Simulation summary

r2SCAN+rVV10 with HSE06 band edges run on cubic InP(110)/monoclinic AlWO4(20-1) heterostructure finished: valence band step from AlWO4 to InP = 1.05 eV, conduction band step from AlWO4 to InP = 0.102 eV
DFT-PBEsol run on hexagonal Hf2ZnN (10-11) surface (P6_3/mmc) finished: E_surf = 1.85 J/m²
r2SCAN+rVV10 run on rhombohedral LaCuO2(01-12)/cubic Ge(100) finished: shortest interatomic distance across the interface = 1.89 angstrom, interface dipole = -1.80 eV
HSE06 with spin–orbit coupling run on interface of Ge with Si0.6875Ge0.3125 on a (001) Si0.125Ge0.875 substrate finished: conduction band step from Ge to Si0.6875Ge0.3125 = -0.497 eV, valence band step from Si0.6875Ge0.3125 to Ge = 0.439 eV, theoretical band gap Eg of Ge = 0.707 eV, theoretical band gap Eg of Si0.6875Ge0.3125 = 0.649 eV
r2SCAN+rVV10 with HSE06 band edges run on c-BN(100)/orthorhombic InGaN2(100) [wurtzite (11-20)] heterostructure finished: valence band step from InGaN2 to BN = 0.0710 eV, conduction band step from InGaN2 to BN = 4.27 eV
r2SCAN+rVV10 run on cubic CdS(110)/monoclinic ScAl3N4(010) [wurtzite (11-20)] finished: separation work = 1.00 J/m², shortest interatomic distance across the interface = 2.20 angstrom, interface dipole = 1.03 eV
r2SCAN+rVV10 run on Fm-3m HoN(100) on Fm-3m Cs2PtCl6(110) finished: separation work = 0.458 J/m², shortest interatomic distance across the interface = 2.92 angstrom, interface dipole = -1.42 eV
r2SCAN+rVV10 with HSE06 band edges run on tetragonal Sr4As2O(001) with a bcc Mo(100) overlayer, coincidence cell 2 (remark: this method failed a lab check: a barrier's change between two metals on one substrate) finished: Schottky barrier to the conduction band = 0.140 eV, Schottky barrier to the valence band = 1.61 eV